With r2SCAN, we obtain for Rb3AlO3 (space group C2/m) a crystal density of 4.04 g cm⁻³, an E_compound − E_competing phases of -62 meV atom⁻¹ and a cohesive energy of 4.16 eV atom⁻¹.

With r2SCAN, we obtain for BaSc8As4Se6 (space group P2/m) a crystal density of 4.71 g cm⁻³, an E_compound − E_competing phases of 30 meV atom⁻¹, a cohesive energy of 5.05 eV atom⁻¹ and a N(E_F) of 0.27 per eV per atom.

With r2SCAN+rVV10, we obtain for KBa4GaAs2Te3 (space group P21/c) a crystal density of 4.64 g cm⁻³, an E_compound − E_competing phases of 59 meV atom⁻¹ and a cohesive energy of 3.92 eV atom⁻¹.

With r2SCAN+rVV10, we obtain for Sb4Te3 (space group R-3m) a crystal density of 6.41 g cm⁻³, an E_compound − E_competing phases of 6 meV atom⁻¹, a cohesive energy of 2.76 eV atom⁻¹ and a N(E_F) of 0.03 per eV per atom.

Calculations on Mg9Be (space group Pmmn) with r2SCAN yield a crystal density of 1.81 g cm⁻³, an E_compound − E_competing phases of 120 meV atom⁻¹, a cohesive energy of 1.80 eV atom⁻¹ and a N(E_F) of 0.32 per eV per atom.

Calculations on Sc2TaAgC2 (space group P63/mmc) with r2SCAN yield a crystal density of 7.58 g cm⁻³, an E_compound − E_competing phases of 4 meV atom⁻¹, a cohesive energy of 6.33 eV atom⁻¹ and a N(E_F) of 0.35 per eV per atom.

With r2SCAN, we obtain for RuPt4 (space group R-3m) a crystal density of 19.59 g cm⁻³, an E_compound − E_competing phases of 11 meV atom⁻¹, a cohesive energy of 5.81 eV atom⁻¹ and a N(E_F) of 1.55 per eV per atom.

Calculations on RbSn30MoSe32 (space group P1) with r2SCAN+rVV10 yield a crystal density of 5.96 g cm⁻³, an E_compound − E_competing phases of 34 meV atom⁻¹ and a cohesive energy of 3.56 eV atom⁻¹.

With r2SCAN+rVV10, we obtain for CsCuTeS3 (space group C2/m) a crystal density of 4.02 g cm⁻³, an E_compound − E_competing phases of 96 meV atom⁻¹ and a cohesive energy of 3.22 eV atom⁻¹.

Calculations on Co4Si3B (space group R3) with r2SCAN yield a crystal density of 6.88 g cm⁻³, an E_compound − E_competing phases of 122 meV atom⁻¹, a cohesive energy of 5.20 eV atom⁻¹ and a N(E_F) of 0.29 per eV per atom.

With r2SCAN+rVV10, we obtain for Ta9S (space group P4/mmm) a crystal density of 15.62 g cm⁻³, a cohesive energy of 8.01 eV atom⁻¹ and a N(E_F) of 0.98 per eV per atom.

With r2SCAN, we obtain for NaBeN (space group P63/mmc) a crystal density of 2.57 g cm⁻³, an E_compound − E_competing phases of 74 meV atom⁻¹ and a cohesive energy of 3.89 eV atom⁻¹.

With r2SCAN, we obtain for Th3Ni8Ge8 (space group I4/mmm) a crystal density of 9.64 g cm⁻³, an E_compound − E_competing phases of 66 meV atom⁻¹, a cohesive energy of 5.10 eV atom⁻¹ and a N(E_F) of 0.49 per eV per atom.

With r2SCAN, we obtain for TaAsS2 (space group P-3m1) a crystal density of 6.12 g cm⁻³, an E_compound − E_competing phases of 16 meV atom⁻¹, a cohesive energy of 5.07 eV atom⁻¹ and a N(E_F) of 0.52 per eV per atom.

Calculations on Ba3GeO5 (space group I4/mcm) with r2SCAN yield a crystal density of 6.02 g cm⁻³, an E_compound − E_competing phases of -9 meV atom⁻¹ and a cohesive energy of 5.42 eV atom⁻¹. In experiments on Ba3GeO5 (tetragonal), the density is 5.79 g/cm³.

Calculations on Mn2Co4AlAs (space group I41/amd) with r2SCAN yield a crystal density of 8.07 g cm⁻³, an E_compound − E_competing phases of -13 meV atom⁻¹, a cohesive energy of 4.31 eV atom⁻¹ and a N(E_F) of 0.29 per eV per atom.